Simulation summary

Within HSE06 ΔSCF on r2SCAN+rVV10 geometries, a surface Zn atom (bonded to 3 O, and to Cl of the adsorbate; 1.2 Å below the adsorbate-free surface's top heavy atom) beside intact adsorbed SiCl4 on bare amorphous InGaZnO4 (coverage 0.86 per nm²) (remark: its lab check passed, but had no case like this; one small patch, and a learned potential made the glass; its calibration, in a metal, may not carry over; at best metastable, as a reacted form is lower) is found to have a core-level Zn 2p3/2 binding energy (from the vacuum level of the adsorbate-free surface, calibrated to one measured line) of 1028.46 eV.
The ligand transfer F* + TiCl4 → Cl* + TiFCl3, which hands Cl to a top Hf atom (originally bonded to 5 F and 3 O; already with 1 Cl in place of as many F) on fluorinated m-HfO2(-111), F areal density 18.3 × 10¹⁴ cm⁻² (simulation cell with a 1.31 nm² cross-section parallel to the surface) was studied in r2SCAN+rVV10 (remark: the starting surface has a lower form; the surface is metastable, as it has a lower form), where its zero-point correction to the adsorption energy before reaction equals 0.04 eV.
A phosphorus substitutional on silicon next to a magnesium substitutional on silicon in quartz (silicon dioxide) [P3_221] (charge 0, spin 1/2, about C1 symmetry, nucleus: O with 1 Si at 1.56 Å and 1 Mg at 1.83 Å, 3.05 Å from the atom with the most spin) was studied in HSE (remark: HSE06, which gave the structure, may spread the hole too far), where its isotropic ¹⁷O hyperfine coupling a equals -1.62 MHz, its axial ¹⁷O hyperfine coupling b (A∥ = a + 2b) equals -4.69 MHz, its quadrupole coupling eQVzz/h of ¹⁷O equals -2.44 MHz, its field-gradient asymmetry η equals 0.37, its net spin on the atom (in its Voronoi cell) equals 0.027 electrons and its net p spin on the atom (in its PAW sphere) equals 0.024 electrons.
Within r²SCAN, an ordered alloy formed by replacing 1 out of every 16 Si atoms with B in elemental silicon [Fd-3m] (F-43m Si15B cell, zero net charge, (111)[11-2] shear deformation with all other strains free to relax) is found to have a strain normal to the plane (at 1.4% shear strain) of 0.0 %, a strain normal to the plane (at 3.5% shear strain) of -0.1 %, a strain normal to the plane (at 7% shear strain) of -0.1 %, a strain normal to the plane (at 10.5% shear strain) of -0.2 %, a strain normal to the plane (at 14% shear strain) of -0.3 % and a strain normal to the plane (at 17.5% shear strain) of -0.2 %.